DFT-HSE06 predicts that Pd substituting for Sc in wolframite-type ScTaO4 (P2/c) (1 in 4) (remark: doubtful) has a computed widest gap near the Fermi level of 1.512 eV.

evGW0@r2SCAN gives Pb substituting for Sc in Y2ScAlO6 (R-3) (1 in 4) a computed widest gap near the Fermi level of 2.026 eV and a computed gap between filled and empty levels of 1.886 eV.

DFT-HSE06 gives CdAt₃ (C2, No. 5) a computed widest gap near the Fermi level of 2.328 eV and a computed gap between filled and empty levels of 2.328 eV.

mTASK predicts that As substituting for Se in FrScSe2 (P63/mmc) (1 in 16) has a computed widest gap near the Fermi level of 1.556 eV and a computed gap between filled and empty levels of 0.537 eV.